DFT results

- Mg3PAs in Pmm2, +1% biaxial strain in the (001) plane: PBEsol unit-cell edge length a 4.274 Å, b lattice parameter 4.377 Å, cell length c 6.164 Å, volumetric mass density 2.575 g/cm^3, mean distance to the closest neighbouring atom 2.619 Å, minimum first-shell distance around P 2.594 Å
- tetragonal FeCo2NiAl8 in P4/mmm, tetragonal, at 4 GPa: PBEsol unit-cell edge length a 5.568 Å, cell length c 5.556 Å, volumetric mass density 4.321 g/cm^3, mean distance to the closest neighbouring atom 2.406 Å
- Sb3AsSe3 in R3m, +1.2% uniaxial strain along [1-100]: PBE+D3(BJ) unit-cell edge length a 10.39 Å, cell length c 6.526 Å, volumetric mass density 5.570 g/cm^3, mean distance to the closest neighbouring atom 2.486 Å, minimum first-shell distance around Se 2.407 Å, d_max from Se to its first coordination shell 2.591 Å
- Pb3Ge2Si in P3m1, at 1.5 GPa: PBE unit-cell edge length a 4.460 Å, cell length c 10.95 Å, volumetric mass density 6.999 g/cm^3, mean distance to the closest neighbouring atom 2.722 Å, minimum first-shell distance around Ge 2.741 Å, d_max from Ge to its first coordination shell 2.758 Å
- cubic K3SbCl6 in Fm-3m, cubic: r2SCAN unit-cell edge length a 11.11 Å, volumetric mass density 2.190 g/cm^3, mean distance to the closest neighbouring atom 2.920 Å
- rhombohedral Cu3FeSi4 in R3, rhombohedral: PBE unit-cell edge length a 6.754 Å, cell length c 7.579 Å, volumetric mass density 5.970 g/cm^3, mean distance to the closest neighbouring atom 2.419 Å, minimum first-shell distance around Fe 2.381 Å, d_max from Fe to its first coordination shell 2.855 Å
- monoclinic SnSi2O6 in C2, monoclinic, [100] axis strained uniaxially by -3%: PBEsol unit-cell edge length a 8.925 Å, b lattice parameter 4.893 Å, cell length c 5.738 Å, volumetric mass density 3.590 g/cm^3, mean distance to the closest neighbouring atom 1.661 Å, minimum first-shell distance around O 1.622 Å
- VAsBr, nanosheet: PBEsol unit-cell edge length a 3.310 Å, mean distance to the closest neighbouring atom 2.495 Å, thickness t measured between outermost atomic centres 3.254 Å, minimum first-shell distance around As 2.463 Å, d_max from As to its first coordination shell 2.463 Å